DFT-r2SCAN predicts that monoclinic Ti<sub>3</sub>Ni<sub>7</sub>As<sub>4</sub> in C2/m, no. 12 has a 400–700 nm absorption cross section per volume of a sphere in water in the small-particle limit of 13 μm²/μm³ and a 700–1350 nm absorption cross section per volume of a sphere in water in the small-particle limit of 4.3 μm²/μm³.